Simulation summary

| Compound | Method | Remark | Breaking Mo-I bond distance at the TS [Å] | Transition-state I–Si distance for the bond being formed [Å] | ν_imag of the transition state (magnitude, slab frozen) [cm^-1] | q_Bader(ads) at the TS [e] | E_ZPE(TS) − E_ZPE(IS) [eV] |
|---|---|---|---|---|---|---|---|
| MoI4* + SiI3* → MoI3* + SiI4* on the Si-terminated hexagonal MoSi2(10-11) surface | rev-vdW-DF2 | the surface itself rearranges | 3.42 | 2.81 | 51 | -0.79 | -0.01 |